Calculated properties

We ran r2SCAN+rVV10 on a shorted capacitor of wurtzite Al0.67Sc0.33N (0001) on Pt(111) and under Ti-ended TiN(111) (8 cation planes thick, ordered alloy with zigzag chains of the rarer cation, fcc Pt and rock-salt TiN strained to fit the film, abrupt single-domain model, polarized toward the top interface, at the interface that the polarization points toward) (remark: not checked against measurements; the top electrode is strained by up to 5.6%) and found that its interfacial Sc–Ti contact density (Sc in the film, Ti in the electrode) is 25.3 per nm², its closest Sc(film)···Ti(electrode) contact is 2.79 Å, its avg. contact length, film Sc to electrode Ti is 3.69 Å, its interfacial Al–Ti contact density (Al in the film, Ti in the electrode) is 21.7 per nm², its closest Al(film)···Ti(electrode) contact is 2.99 Å and its avg. contact length, film Al to electrode Ti is 3.01 Å.
When a shorted capacitor of wurtzite Al0.67Sc0.33N (0001) between Ti-ended TiN(111) electrodes (6 cation planes thick, ordered alloy with zigzag chains of the rarer cation, rock-salt TiN strained to fit the film, abrupt single-domain model, at the interface that the polarization points toward) is calculated with r2SCAN+rVV10 (remark: not checked against measurements; the electrode is strained by up to 5.6%), the interfacial Sc–Ti contact density (Sc in the film, Ti in the electrode) is 25.3 per nm², the closest Sc(film)···Ti(electrode) contact is 2.77 Å, the avg. contact length, film Sc to electrode Ti is 3.69 Å, the interfacial Al–Ti contact density (Al in the film, Ti in the electrode) is 21.7 per nm², the closest Al(film)···Ti(electrode) contact is 3.00 Å and the avg. contact length, film Al to electrode Ti is 3.02 Å.